First-principles data

Formula, System, Functional, Remark, Result
clean β-Si3N4(0001) surface, "N atom (bonded to 2 C and Ta, and to Si of the surface; N-C 1.49 to 1.50 Å, N-Ta 2.25 Å, N-surface Si 1.87 Å) of intact adsorbed Ta(NMe2)5, coverage 0.67 per nm²", HSE06 ΔSCF on r2SCAN+rVV10 geometries, "its lab check passed, but had no case like this; the surface is metastable, as it has a lower form; at best metastable, as a reacted form is lower", "N 1s binding energy (referenced to the vacuum level of the adsorbate-free surface, calibrated to one measured line) 405.45 eV; N 1s core-level shift with respect to the substrate line 2.80 eV"
hydroxylated (-111) face of monoclinic-phase HfO2 bearing 2.3 terminal and 2.3 bridging OH groups per square nanometer, "N atom (in C9H16HfN2; bonded to 2 C and Hf, and to Hf of the surface; N-C 1.48 Å, N-Hf 2.23 Å, N-surface Hf 2.44 Å) of the adsorbed product of the step O-Hf(C5H5)(NMe2)2* + O → O-Hf(C5H5)(NMe2)(NMeCH2)* + OH (earlier: HfCp(NMe2)3 binds at O-H and loses NMe2 as HNMe2), coverage 0.76 per nm²", r2SCAN ΔSCF on r2SCAN+rVV10 geometries, "its lab check passed, but had no case like this; the product may have lower forms", "N 1s binding energy (referenced to the vacuum level of the adsorbate-free surface, calibrated to one measured line) 403.12 eV"